At the r2SCAN level, one extra Sr atom in carbon-doped silicon oxide (SiCOH) with a 1:3 methyl-to-Si ratio (most stable site in each amorphous cell, cell-averaged) (remark: not checked against measurements; the glass is a bond-switching model) shows a transition level above valence band (+2/0) of 3.84 eV.